r2SCAN+rVV10 run on bare GaN(11-20) surface, neutral Ca atom on Ga's site, in-plane supercell area 1.14 nm² (remark: this method missed its lab check) finished: segregation energy E(atomic layer 2) − E(atomic layer 5) = -0.55 eV, segregation energy E_seg in the third atomic layer relative to the fifth (negative if favourable) = -0.29 eV, energy of segregation from the 5th to the 4th atomic layer (negative when favoured) = -0.13 eV
r2SCAN with half a core hole run on indium zinc oxide (amorphous, 5 In per 1 Zn), O atom (neighbours Zn at 2.00 Å (which has 4 O), In at 2.14 Å (5 O), In at 2.19 Å (5 O), In at 2.23 Å (7 O)), non-defective cell, melt-quench realization 3, spectrum broadened by 1 eV, photon energies calibrated using the experimental ZnO peak (remark: such values missed their lab check; a learned potential made the glass) finished: O K-edge onset energy (σ = 0.25 Mb) = 531.68 eV, E_centroid (O K-edge XAS, 528–548 eV) = 538.51 eV, O K-edge XAS peak position (1st of 4 peaks) = 533.6 eV, E_peak (O K-edge XAS, 2nd of 4 peaks) = 535.9 eV, position of the 3rd of 4 oxygen K-edge X-ray absorption peaks = 538.5 eV, location of the 4th of 4 maxima in the O K-edge absorption cross-section = 546.4 eV
HSE run on alpha-Al2O3 (R-3c), Mo replacing Al (MoAl), spin-polarized, total moment 0 μB at charge state +3 and 1 μB at charge state +2 finished: (+3/+2) CTL above the VBM = 1.44 eV, (+3/+2) CTL below the CBM = 6.68 eV
HSE run on oxygen vacancy near the a-Al2O3/a-SiO2 interface, 4.7 Å from interface 1 in a-SiO2, coordinated by 2 Si (remark: one site in one model; a metastable level; the carrier is trapped on other atoms nearby; its rebonding leaves an atom further out short of a bond; this method missed its lab check) finished: configuration coordinate displacement ΔQ for the +2/+1 transition = 3.3 amu^½ Å
r2SCAN on HSE06 geometries run on monoclinic HfO2 (P21/c), Y on Hf's site next to interstitial H, charge -1, spin 1/2, about C1 symmetry, nucleus: Hf with 7 O at 2.07 to 2.25 Å, 3.19 Å from the atom with the most spin (remark: this charge is never the stable one) finished: net spin within the atom's Voronoi cell = 0.157 electrons
HSE06 + one-dimensional multiphonon theory run on AlAs, Al-on-As antisite (AlAs), spin-polarized, total moment 0 μB at charge state +4 and 1 μB at charge state +3 (remark: one charge is never the lowest (negative U); the repulsion is overstated; such values missed their lab check badly, and real capture can be far faster) finished: hole capture cross-section σp at room temperature via direct multiphonon emission, defect charge q = +3 before capture = 4.1e-20 cm², hole capture cross-section σp at 150 K via direct multiphonon emission, defect charge q = +3 before capture = 5.2e-22 cm², hole capture cross-section σp at 450 K via direct multiphonon emission, defect charge q = +3 before capture = 2.5e-19 cm², hole capture coefficient Cp at room temperature by direct multiphonon capture, initial charge state +3 = 5e-13 cm³/s, Ea of the hole-capture cross-section σp(T) around 300 K (initial charge state q = +3) = 0.13 eV
DD-PBE0 run on oxygen vacancy (V_O) in amorphous indium niobium oxide with In:Nb = 5:1, mean across sites (remark: a learned potential made the glass; leaves out levels buried in the valence band, so may be too shallow; some of its traps are shallow in r2SCAN, and may ionise in a larger cell) finished: occupied Kohn–Sham defect level relative to the CBM, q = 0 = -1.87 eV
RPBE on r2SCAN geometries run on K atom inserted into amorphous W2C, relaxed from the largest voids, site-averaged (remark: not checked against measurements; a learned potential made the glass; an estimate, as the glass settled further at some sites) finished: solution energy with respect to elemental bulk K = 5.51 eV
LDA on r2SCAN+rVV10 geometries run on polar tetragonal (P4mm) PbTiO3(001) slab between the (001) faces of two short-circuited silver electrodes, 16 cation planes from TiO2 at the bottom to PbO at the top, Ag (fcc) strained to the film's in-plane cell, sharp-interface monodomain model, P directed bottom to top after flipping spontaneously (remark: not checked against measurements; the electrode is strained by up to 5.0%; sensitive to the k-mesh; a band edge is near the Fermi level in r2SCAN+rVV10, so carriers may spill into the film) finished: out-of-plane electric field in the film (negative when opposite to the polarization) = -2.7 MV/cm
HSE run on MgO (Fm-3m), Ge on Mg's site, net spin 1 μB at charge +1 and 0 μB at charge 0 (remark: one charge is never the lowest (negative U)) finished: (+1/0) CTL above the VBM = 3.67 eV, (+1/0) CTL below the CBM = 2.87 eV
r2SCAN-D4//ωB97X-D3(BJ) run on electron-impact ion-pair formation from gas-phase Co(OAc)3 yielding Co(OAc)2⁺ and OAc⁻ (remark: not checked against measurements) finished: 0 K thermochemical threshold energy = 7.76 eV
harmonic transition-state theory on optB88-vdW//rev-vdW-DF2 run on Mo((CH3)3CN)2(N(CH3)2)2* → Mo(CH3C(CH2)(CH3)N)((CH3)3CN)(N(CH3)2)2* + H* step on Mo(321) with a preadsorbed NH layer of 9.0 nm⁻², slab cell with a surface area of 1.67 nm² (remark: the same calculation in rev-vdW-DF2 missed its lab check on clean surfaces' barriers; the barrier may be far too high, as the path may not begin at the reactant's lowest pose; the search may have missed a lower arrangement of the layer; any barrier to entering the layer is left out; may be too fast, as any rise to the separated fragments isn't counted) finished: log10 of the reactive sticking probability at 300 °C, assuming no blocking by the layer = -5.7
rev-vdW-DF2 run on reaction 5 TiCpCl3(g) + 21 SiH3Cl(g) → Ti5Si3(s) + 5 CpH(g) + 18 SiH2Cl2(g) + 11 H2(g) (remark: this method missed its lab check, putting depositions too far uphill) finished: ΔE_rxn (electronic) = 4.71 eV, Gibbs free energy of reaction at 200 °C and 1 bar partial pressure of each gas = 0.31 eV, Gibbs free energy of reaction at 300 °C and 1 bar partial pressure of each gas = -0.57 eV, Gibbs free energy of reaction at 400 °C and 1 bar partial pressure of each gas = -1.44 eV
r2SCAN on HSE06 geometries run on AlN, complex of Ca replacing Al and Zr replacing Al (CaAl–ZrAl), charge -1, spin 1/2, about Cs symmetry, nucleus: Zr with 5 N at 2.07 to 2.73 Å, part of the defect and with the most spin (remark: hardly checked against measurements for such a metal; much of the isotropic part may be the PAW potential's error; the isotropic part is numerically unsure by about 3 MHz; the orbital term is left out, and may be large; the isotropic part lacks core polarization; in a test radical the isotropic part was over 25% off the all-electron value) finished: a_iso(⁹¹Zr) = 14.3 MHz
r2SCAN+rVV10 run on one adsorbed Mo atom on a (111)-oriented Pt substrate compressed by 1.5% along both in-plane directions (remark: this method missed its lab check on metal adatoms; the program warned about an electronic state) finished: adsorption energy relative to the free atom (negative = bound) = -4.171 eV
rev-vdW-DF2 on r2SCAN+rVV10 geometries run on one F atom on defective freestanding ML 1H-WS2 (single S vacancy in the top plane), permeation TS (remark: bonds of the sheet break open) finished: net spin magnetisation = 1 Bohr magnetons
harmonic transition-state theory on rev-vdW-DF2 run on Hf(CH2)(CH3)* fragmentation step giving Hf(CH3)* + CH2* on a HfN(100) slab with an Hf/N mixed termination (remark: this method missed its lab check on barriers) finished: log10 of the rate constant of the forward reaction in s⁻¹ at 200 °C = -4.9, log10 of the rate constant of the forward reaction in s⁻¹ at 300 °C = -1.9, log10 of the rate constant of the forward reaction in s⁻¹ at 400 °C = 0.2, log10 of the reverse rate coefficient in s⁻¹ per surface site at 300 °C, for unit coverages of the reacting species = 12.2
r2SCAN ΔSCF on r2SCAN+rVV10 geometries run on bare TiO2 rutile (110) surface, Cl atom (in Cl3Ti; bonded to Ti, and to Ti of the surface; one of 2 alike) of the adsorbed product of the step TiCl4 → TiCl3* + Cl*, adsorption density 0.87 nm⁻² (remark: not checked against measurements; the product may have lower forms) finished: Cl 2p3/2 binding energy shift relative to Cl bonded to Ti in gas-phase TiCl4 = -1.96 eV, initial-state contribution to the chlorine 2p3/2 chemical shift from chlorine bonded to titanium in TiCl4 vapour = -0.51 eV, electronic relaxation part of the chlorine 2p3/2 XPS shift, referenced to Cl attached to Ti in TiCl4 vapour = -1.45 eV
GGA-PBEsol run on polar orthorhombic (Pca21) ZrO2 with Ga on 9.38% of the cation sites and V on 9.38% of the cation sites, stress-free, one quasi-random Zr26Ga3V3O64 cell (remark: not checked against measurements) finished: bulk modulus K (VRH) = 167 GPa, modulus of rigidity (Hill average) = 69 GPa
LAK on r2SCAN geometries run on gallium zinc oxide (amorphous, 1 Ga per 5 Zn), O atom (bonded to 1 Ga and 3 Zn; 3.90 Å from the defect) at interstitial H (charge -1; as a hydroxyl; nearest metals Zn at 2.5 Å, Zn at 2.5 Å, Zn at 2.6 Å, Zn at 2.6 Å and Zn at 2.9 Å) (remark: such values missed their lab check; a learned potential made the glass; it may ionize in a larger cell; metals trap two of the electrons, and in HSE06 such forms are almost never as stable as charge +1; includes a lasting rearrangement of the glass) finished: ¹⁷O C_Q = -2.60 MHz
TASK run on Sc on Al's site near the interface of amorphous Al2O3 on amorphous InGaZnO4, 0.5 Å into the amorphous Al2O3 from interface 2, at a site bonded to 4 O (remark: one site in one model; shallow levels aren't counted) finished: charge state stable throughout the band gap of amorphous InGaZnO4 = 0.00 e
ωB97M(2) with measured sublimation enthalpies and rev-vdW-DF2's formation energy of the solid run on the reaction 3 Al(CH3CH(CH2)CH3)3(g) + Ni(CH2CHCH2)Cp(g) → NiAl(s) + Al(CH3CH(CH2)CH3)2Cp(g) + Al(CH3CH(CH2)CH3)2(CH2CHCH2)(g) + 5 CH3C(CH2)CH3(g) + 5/2 H2(g) (remark: the same calculation in ωB97M-V missed its lab check) finished: reaction enthalpy ΔH at T = 298 K = 2.65 eV
ωB97M-V/SMD//B3LYP-D4 run on aqueous Si(OH)F2-GeH3 + HF reaction (Si–Ge cleavage, SiGe cluster model), with 3 extra explicit water molecules and 1 M etchant, via an associative route (remark: this method missed its lab check; the change with temperature is unreliable; ωB97M-V's barriers for Ge and SiGe are far above those from measured etch rates) finished: overall free-energy barrier ΔG‡ (80 °C, largest climb from the reactants or any earlier minimum) = 81.7 kJ mol⁻¹, log10 k (Eyring, per bond, k in s⁻¹, 80 °C, 1 M etchant) = 0.8
r2SCAN+rVV10 run on I/Ge(100), coverage 12.5 I nm⁻², adsorbed on the clean p(2×2) buckled-dimer reconstruction, 1.28 nm² slab cell (remark: a lower structure may exist; a rebuilt layer, which a real surface needn't reach) finished: average Bader charge on added I atoms coordinated to 1 Ge = -0.35 e, average I–Ge bond length of added I bonded to 1 Ge = 2.602 Å